Computed values

Q: What does r2SCAN+D3(BJ) give for Te$_{2}$P$_{2}$S (R$\bar{3}$m, #166)?
A: The hole conductivity effective mass (directional harmonic mean) is 0.251 m_e.

Task: estimate the r²SCAN result for BaCdSnO$_{4}$ (Pmc2$_{1}$, #26) (remark: doubtful: two programs disagree under PBEsol).
Answer: hole conductivity effective mass (directional harmonic mean) 2.708 m_e

Q: What does LDA give for Y$_{2}$TeH$_{4}$ (R$\bar{3}$m, #166)?
A: The hole conductivity effective mass (directional harmonic mean) is 0.099 m_e.

Q: What does TASK give for gallium arsenate (GaAsO$_{4}$) (I$\bar{4}$, #82)?
A: The hole conductivity effective mass (directional harmonic mean) is 3.673 m_e.

Q: What does HLE16 give for ordered InP$_{0.4}$As$_{0.6}$ (R3m, #160)?
A: The hole conductivity effective mass (directional harmonic mean) is 0.096 m_e.

Q: What does mTASK give for Ga$_{3}$VO$_{7}$ (R3m, #160)?
A: The hole conductivity effective mass (directional harmonic mean) is 2.037 m_e.

Q: What does LDA give for RbGaBrCl$_{2}$ (P1, #1) (remark: doubtful)?
A: The hole conductivity effective mass (directional harmonic mean) is 2.155 m_e.

Q: What does r²SCAN give for KRbCdSnCl6 (R3)?
A: The hole conductivity effective mass (directional harmonic mean) is 0.846 m_e and the ω$_{max}$(Γ) of the simulation cell is 261.1 cm⁻¹.

Task: estimate the GGA-PBEsol result for Zn4Cd2Te5Se (Cm).
Answer: hole conductivity effective mass (directional harmonic mean) 0.183 m_e, Voigt–Reuss–Hill shear modulus 19.93 GPa, VRH-averaged elastic modulus E 52.55 GPa, ω$_{max}$(Γ) of the simulation cell 189.9 cm⁻¹, ΔH$_{mix}$ relative to Cd$_{6}$Te$_{5}$Se (Cm) and Zn$_{6}$Te$_{5}$Se (Cm) 10.69 meV/atom and VRH Poisson's ratio 0.318

Task: estimate the GGA-PBEsol result for lutetium niobate (LuNbO$_{4}$) (P4/nbm, #125) (remark: doubtful).
Answer: hole conductivity effective mass (directional harmonic mean) 1.829 m_e

Q: What does r2SCAN+D4 give for Sr$_{5}$MgSe$_{4}$S$_{2}$ (C2/m, #12)?
A: The hole conductivity effective mass (directional harmonic mean) is 0.493 m_e.

Q: What does r²SCAN give for In2CuAgSeSTe2 (P1)?
A: The hole conductivity effective mass (directional harmonic mean) is 0.162 m_e, the ω$_{max}$(Γ) of the simulation cell is 282.4 cm⁻¹ and the ΔH$_{mix}$ relative to AgCuIn$_{2}$Se$_{2}$Te$_{2}$ (C2) and AgCuIn$_{2}$S$_{2}$Te$_{2}$ (C2) is -1.064 meV/atom.

Task: estimate the rVV10 result for SnGeAs$_{2}$Se$_{2}$ (Pnna, #52) (remark: doubtful).
Answer: hole conductivity effective mass (directional harmonic mean) 0.566 m_e

Q: What does r²SCAN give for MgCu2SiS3Se (Cm)?
A: The hole conductivity effective mass (directional harmonic mean) is 0.674 m_e.

Q: What does r2SCAN+D3(BJ) give for BeZn3SeTe2S (Pmm2)?
A: The hole conductivity effective mass (directional harmonic mean) is 0.295 m_e, the ω$_{max}$(Γ) of the simulation cell is 486.2 cm⁻¹ and the ΔH$_{mix}$ relative to BeZn$_{3}$SeTe$_{3}$ (Pmm2) and BeZn$_{3}$SeS$_{3}$ (Pmm2) is 35.06 meV/atom.

Task: estimate the r2SCAN+D4 result for LiZn$_{2}$GaS$_{4}$ (I$\bar{4}$2m, #121).
Answer: hole conductivity effective mass (directional harmonic mean) 0.595 m_e